DFT results

[HSE06 on r2SCAN geometries] AlN (P63mc) with O on 1.39% of the N sites (6.7×10²⁰ cm⁻³), periodic array of neutral dopants, at the undoped r2SCAN lattice, no spin-orbit coupling (remark: this method missed its lab check; its carriers are neither clearly free nor bound): calculated change in the gap between the host-like VBM and CBM on doping = -0.215 eV
[TASK on r2SCAN geometries] AlN (P63mc) with Te on 1.39% of the N sites (6.7×10²⁰ cm⁻³), periodic array of neutral dopants, at the undoped r2SCAN lattice, site symmetry m, no spin-orbit coupling (remark: not checked against measurements; other states lie between the host-like edges): calculated change in the gap between the host-like VBM and CBM on doping = 0.079 eV
[LAK on r2SCAN geometries] F-43m AlP host with zinc incorporated at 3.12% of the aluminum lattice positions (7.6×10²⁰ cm⁻³), periodic charge-neutral doping, pristine r2SCAN lattice constants, SOC not included (remark: the same calculation in HSE06 missed its lab check): calculated change in the gap between the host-like VBM and CBM on doping = -0.067 eV
[TASK on r2SCAN geometries] heavily magnesium-doped BP (F-43m, 2.7×10²¹ dopant atoms/cm³ on 6.25% of the boron sites), periodic charge-neutral doping, pristine r2SCAN lattice constants, SOC not included (remark: the same calculation in HSE06 missed its lab check): calculated change in the gap between the host-like VBM and CBM on doping = -0.323 eV
[LAK on r2SCAN geometries] GaSb (F-43m) with Si on 1.56% of the Ga sites (2.7×10²⁰ cm⁻³), periodic array of neutral dopants, at the undoped r2SCAN+rVV10 lattice, no spin-orbit coupling (remark: the same calculation in HSE06 missed its lab check): calculated change in the gap between the host-like VBM and CBM on doping = -0.090 eV
[LAK on r2SCAN geometries] GaSb (F-43m) with Si on 3.12% of the Ga sites (5.5×10²⁰ cm⁻³), periodic array of neutral dopants, at the undoped r2SCAN+rVV10 lattice, no spin-orbit coupling (remark: the same calculation in HSE06 missed its lab check): calculated change in the gap between the host-like VBM and CBM on doping = -0.035 eV
[r2SCAN] wurtzite CdS (P63mc) with Al on 1.39% of the Cd sites (2.8×10²⁰ cm⁻³), periodic array of neutral dopants, at the undoped r2SCAN+rVV10 lattice, no spin-orbit coupling (remark: the same calculation in HSE06 missed its lab check): calculated change in the gap between the host-like VBM and CBM on doping = -0.005 eV
[TASK on r2SCAN geometries] P-4m2 phase of GaAlAs2 with oxygen substituted for 3.12% of its arsenic atoms (6.8×10²⁰ dopants per cm³), chemically ordered alloy, supercell of neutral dopants, lattice constants from undoped r2SCAN, m dopant site, SOC not included (remark: not checked against measurements; another form is close in energy, and other methods may prefer it; other states lie between the host-like edges): calculated change in the gap between the host-like VBM and CBM on doping = 0.068 eV
[TASK on r2SCAN geometries] MgZnO2 (Pmc21) with 6.25% of the Zn sites occupied by Nb (1.3×10²¹ cm⁻³), non-SOC calculation, ordered alloy host at its undoped r2SCAN lattice constants, periodic neutral impurity array (remark: the same calculation in HSE06 missed its lab check): calculated change in the gap between the host-like VBM and CBM on doping = -0.045 eV
[TASK on r2SCAN geometries] MgZnO2 (Pmc21) with In on 3.12% of the Zn sites (6.6×10²⁰ cm⁻³), ordered alloy, periodic array of neutral dopants, at the undoped r2SCAN lattice, no spin-orbit coupling (remark: the same calculation in HSE06 missed its lab check): calculated change in the gap between the host-like VBM and CBM on doping = -0.191 eV
[HSE06 on r2SCAN geometries] hexagonal AlN (P63mc) with Tl substituting for 2.78% of the Al atoms (1.3×10²¹ cm⁻³), periodic charge-neutral doping, pristine r2SCAN lattice constants, SOC not included (remark: this method missed its lab check): calculated change in the gap between the host-like VBM and CBM on doping = -0.678 eV
[r2SCAN] hexagonal ZnO (P63mc) with Bi substituting for 2.78% of the Zn atoms (1.2×10²¹ cm⁻³), periodic charge-neutral doping, pristine r2SCAN lattice constants, SOC not included (remark: the same calculation in HSE06 missed its lab check): calculated change in the gap between the host-like VBM and CBM on doping = 0.360 eV